{"formula": "In-Zn-O in the amorphous phase (In:Zn at. ratio 1:2)", "case": "O atom (bonded to 4 Zn; 3.90 Å from the defect) at interstitial H (charge -1; as H on metal; nearest metals Zn at 1.7 Å, Zn at 1.7 Å, Zn at 2.6 Å, Zn at 2.7 Å and Zn at 2.9 Å)", "xc": "DFT (r2SCAN)", "remark": "not checked against measurements; a learned potential made the glass; usually not the lowest form at this charge; includes a lasting rearrangement of the glass; without the cell's charged background, about 0.2 eV higher per unit of positive charge; with the core hole its sign may differ", "initial-state O 1s binding-energy shift (relative to its element's mean in the defect-free film) [eV]": 0.31, "initial-state O 1s binding-energy shift (relative to the same atom without the defect) [eV]": -0.03}
{"formula": "amorphous Ga-Zn oxide (Ga:Zn = 2:1)", "case": "O atom (bonded to 1 Ga and 2 Zn; 2.78 Å from the defect) at an O vacancy holding two H (charge +2; as one H on metal and a hydroxyl; the missing O was bonded to 2 Ga and 1 Zn; nearest metals Ga at 1.8 Å, Ga at 1.9 Å, Zn at 3.2 Å, Ga at 3.4 Å and Ga at 3.5 Å)", "xc": "DFT (r2SCAN)", "remark": "not checked against measurements; a learned potential made the glass; without the cell's charged background, about 0.2 eV higher per unit of positive charge; with the core hole its sign may differ", "initial-state O 1s binding-energy shift (relative to its element's mean in the defect-free film) [eV]": -0.68, "initial-state O 1s binding-energy shift (relative to the same atom without the defect) [eV]": 0.12}
{"formula": "In-Ga-O in the amorphous phase (In:Ga at. ratio 1:5)", "case": "O atom (bonded to 1 In and 2 Ga; 3.00 Å from the defect) at an O vacancy (charge 0; the missing O was bonded to 1 In and 2 Ga; nearest metals Ga at 1.3 Å, Ga at 1.8 Å, In at 2.4 Å, Ga at 3.3 Å and Ga at 3.6 Å)", "xc": "DFT (r2SCAN)", "remark": "not checked against measurements; a learned potential made the glass; with the core hole its sign may differ", "initial-state O 1s binding-energy shift (relative to its element's mean in the defect-free film) [eV]": -0.16, "initial-state O 1s binding-energy shift (relative to the same atom without the defect) [eV]": 0.17}
{"formula": "InGaZnO4 (amorphous, quench rate = 3 K/ps)", "case": "O atom (bonded to 1 In and 3 Zn; 3.99 Å from the defect) at an O vacancy holding one H (charge -1; as H on metal; the missing O was bonded to 2 In and 2 Zn; nearest metals In at 1.7 Å, Zn at 1.9 Å, In at 2.1 Å, Zn at 2.4 Å and Ga at 3.4 Å)", "xc": "DFT (r2SCAN)", "remark": "not checked against measurements; a learned potential made the glass; it may ionize in a larger cell; metals trap two of the electrons, and in HSE06 such forms are almost never as stable as charge +1; without the cell's charged background, about 0.2 eV higher per unit of positive charge; with the core hole its sign may differ", "initial-state O 1s binding-energy shift (relative to its element's mean in the defect-free film) [eV]": -0.19, "initial-state O 1s binding-energy shift (relative to the same atom without the defect) [eV]": -0.18}
{"formula": "amorphous In-Ga-Zn-O (In:Ga:Zn = 2:1:3)", "case": "O atom (bonded to 4 Zn; 2.64 Å from the defect) at interstitial H (charge -1; as H on metal; nearest metals Zn at 1.7 Å, Zn at 1.8 Å, Zn at 1.9 Å, Ga at 3.5 Å and In at 3.5 Å)", "xc": "DFT (r2SCAN)", "remark": "not checked against measurements; a learned potential made the glass; usually not the lowest form at this charge; includes a lasting rearrangement of the glass; without the cell's charged background, about 0.2 eV higher per unit of positive charge; with the core hole its sign may differ", "initial-state O 1s binding-energy shift (relative to its element's mean in the defect-free film) [eV]": -0.57, "initial-state O 1s binding-energy shift (relative to the same atom without the defect) [eV]": -0.44}
{"formula": "In-Ga-O in the amorphous phase (In:Ga at. ratio 1:2)", "case": "O atom (bonded to 1 In and 3 Ga; 3.38 Å from the defect) at an O vacancy (charge 0; the missing O was bonded to 3 In and 1 Ga; nearest metals In at 1.7 Å, Ga at 2.1 Å, In at 2.3 Å, In at 2.4 Å and Ga at 3.0 Å)", "xc": "DFT (r2SCAN)", "remark": "not checked against measurements; a learned potential made the glass; with the core hole its sign may differ", "initial-state O 1s binding-energy shift (relative to its element's mean in the defect-free film) [eV]": 1.17, "initial-state O 1s binding-energy shift (relative to the same atom without the defect) [eV]": 0.11}
{"formula": "In-Zn-O in the amorphous phase (In:Zn at. ratio 2:1)", "case": "O atom (bonded to 4 In; 2.98 Å from the defect) at an O vacancy (charge 0; the missing O was bonded to 4 In; nearest metals In at 1.7 Å, In at 2.4 Å, In at 2.5 Å, In at 2.8 Å and Zn at 3.7 Å)", "xc": "DFT (r2SCAN)", "remark": "not checked against measurements; a learned potential made the glass; includes a lasting rearrangement of the glass; with the core hole its sign may differ", "initial-state O 1s binding-energy shift (relative to its element's mean in the defect-free film) [eV]": 0.44, "initial-state O 1s binding-energy shift (relative to the same atom without the defect) [eV]": 0.33}
{"formula": "In-Ga-O in the amorphous phase (In:Ga at. ratio 2:1)", "case": "O atom (bonded to 3 Ga; 3.67 Å from the defect) at interstitial H (charge +1; as a hydroxyl; nearest metals In at 2.4 Å, In at 2.4 Å, In at 3.0 Å, Ga at 3.1 Å and Ga at 3.1 Å)", "xc": "DFT (r2SCAN)", "remark": "not checked against measurements; a learned potential made the glass; without the cell's charged background, about 0.2 eV higher per unit of positive charge; with the core hole its sign may differ", "initial-state O 1s binding-energy shift (relative to its element's mean in the defect-free film) [eV]": 0.41, "initial-state O 1s binding-energy shift (relative to the same atom without the defect) [eV]": -0.01}
{"formula": "Ga-Zn-O in the amorphous phase (Ga:Zn at. ratio 1:1)", "case": "O atom (neighbours Ga at 1.93 Å (which has 4 O), Zn at 1.94 Å (4 O), Ga at 2.00 Å (3 O), Zn at 2.07 Å (4 O); 1.7 Å from the defect) at an O vacancy (charge 0; the missing O was bonded to 2 Ga and 1 Zn; nearest metals Ga at 1.4 Å, Zn at 1.8 Å, Ga at 2.0 Å, Zn at 3.1 Å and Zn at 3.2 Å)", "xc": "DFT (r2SCAN)", "remark": "not checked against measurements; a learned potential made the glass; with the core hole its sign may differ", "initial-state O 1s binding-energy shift (relative to its element's mean in the defect-free film) [eV]": 0.39, "initial-state O 1s binding-energy shift (relative to the same atom without the defect) [eV]": 0.70}
{"formula": "amorphous In-Ga-Zn oxide (In:Ga:Zn = 3:1:2)", "case": "O atom (bonded to 1 In and 3 Zn; 3.10 Å from the defect) at an O vacancy with one H 2.8 Å away (charge -1; as H on metal; the missing O was bonded to 1 In, 1 Ga and 2 Zn; the metals nearest to the vacant site are Ga at 1.5 Å, In at 1.8 Å, Zn at 2.7 Å, Zn at 2.9 Å and Zn at 3.0 Å)", "xc": "DFT (r2SCAN)", "remark": "not checked against measurements; a learned potential made the glass; it may ionize in a larger cell; metals trap two of the electrons, and in HSE06 such forms are almost never as stable as charge +1; without the cell's charged background, about 0.2 eV higher per unit of positive charge; with the core hole its sign may differ", "initial-state O 1s binding-energy shift (relative to its element's mean in the defect-free film) [eV]": 0.31, "initial-state O 1s binding-energy shift (relative to the same atom without the defect) [eV]": 0.14}
{"formula": "amorphous In-Ga-Zn-O (In:Ga:Zn = 2:3:1)", "case": "O atom (bonded to 3 Ga; 2.54 Å from the defect) at interstitial H (charge +1; as a hydroxyl; nearest metals Ga at 2.4 Å, Ga at 2.5 Å, In at 2.7 Å, Ga at 2.9 Å and Ga at 3.0 Å)", "xc": "DFT (r2SCAN)", "remark": "not checked against measurements; a learned potential made the glass; without the cell's charged background, about 0.2 eV higher per unit of positive charge; with the core hole its sign may differ", "initial-state O 1s binding-energy shift (relative to its element's mean in the defect-free film) [eV]": -0.23, "initial-state O 1s binding-energy shift (relative to the same atom without the defect) [eV]": 0.15}
{"formula": "amorphous In-Ga-Zn-O (In:Ga:Zn = 5:1:6)", "case": "O atom (bonded to 1 In and 3 Zn; 2.84 Å from the defect) at an O vacancy holding two H (charge 0; as two H on metals; the missing O was bonded to 4 Zn; nearest metals Zn at 1.9 Å, Zn at 1.9 Å, Zn at 1.9 Å, Zn at 2.2 Å and Ga at 3.5 Å)", "xc": "DFT (r2SCAN)", "remark": "not checked against measurements; a learned potential made the glass; with the core hole its sign may differ", "initial-state O 1s binding-energy shift (relative to its element's mean in the defect-free film) [eV]": 0.26, "initial-state O 1s binding-energy shift (relative to the same atom without the defect) [eV]": -0.28}
{"formula": "In-Zn-O in the amorphous phase (In:Zn at. ratio 5:1)", "case": "O atom (bonded to 2 In and 2 Zn; 3.12 Å from the defect) at an O vacancy holding one H (charge -1; as H on metal; the missing O was bonded to 4 In; nearest metals In at 1.9 Å, In at 2.0 Å, In at 2.3 Å, In at 2.9 Å and Zn at 3.7 Å)", "xc": "DFT (r2SCAN)", "remark": "not checked against measurements; a learned potential made the glass; it may ionize in a larger cell; metals trap two of the electrons, and in HSE06 such forms are almost never as stable as charge +1; without the cell's charged background, about 0.2 eV higher per unit of positive charge; with the core hole its sign may differ", "initial-state O 1s binding-energy shift (relative to its element's mean in the defect-free film) [eV]": 0.17, "initial-state O 1s binding-energy shift (relative to the same atom without the defect) [eV]": 0.11}